Calculated properties

PET-MAD-S 1.6 (machine-learned potential) predicts that ordered AlP$_{0.5}$Sb$_{0.5}$ (space group R3m, #160) (-0.8% biaxial strain in the (0001) plane) has an energy relative to the unstrained cell of 1.346 meV/atom and a mean in-plane stress, positive in tension of -1.082 GPa.
PET-MAD-S 1.6 (machine-learned potential) predicts that Ni$_{2}$CoSi$_{6}$ (space group Immm, #71) (-2% uniaxial strain along [010]) has an energy relative to the unstrained cell of 2.925 meV/atom and a uniaxial stress, positive in tension of -3.808 GPa.
CHGNet 0.3.0+D3(BJ) (machine-learned potential) predicts that cubic ZrBaO$_{3}$ (-1.5% biaxial strain in the (001) plane) has an energy relative to the unstrained cell of 7.068 meV/atom and a mean in-plane stress, positive in tension of -5.124 GPa.
PET-MAD-S 1.6 (machine-learned potential) gives SiO$_{2}$ (space group P1, #1) (+1% biaxial strain in the (001) plane, other dimensions held) an energy relative to the unstrained cell of 1.568 meV/atom and a mean in-plane stress, positive in tension of 1.446 GPa.
PET-OMat-S (machine-learned potential) gives a nanosheet of Fe$_{2}$AsCl (+1.6% uniaxial strain along a shortest lattice vector) an energy relative to the unstrained cell of 0.026 meV/atom and a uniaxial stress, positive in tension of 0.044 N/m.
PW91 predicts that ordered W$_{0.5}$Mo$_{0.5}$ (space group Cmmm, #65) (+1.5% biaxial strain in the (010) plane, other dimensions held) (remark: doubtful) has an energy relative to the unstrained cell of 13.68 meV/atom.
PET-MAD-S 1.6+D3(BJ) (machine-learned potential) predicts that ordered W$_{0.5}$Mo$_{0.5}$Se$_{2}$ (space group P$\bar{6}$m2, #187) (+3% biaxial strain in the (0001) plane) has an energy relative to the unstrained cell of 22.87 meV/atom and a mean in-plane stress, positive in tension of 5.685 GPa.
MACE-MPA-0 (machine-learned potential) gives SiGe (space group Ama2) (+2% uniaxial strain along [010], other dimensions held) an energy relative to the unstrained cell of 3.231 meV/atom and a uniaxial stress, positive in tension of 2.364 GPa.